defect chalcopyrite HgIn2Te4, temperature: 300, carriers: electrons, doping: 19; r2SCAN; ε_inf specified in the AMSET settings 9.5; εs (AMSET input) 13.9; polar phonon effective energy ħω_eff 14 meV; P-wave modulus (AMSET input) 44 GPa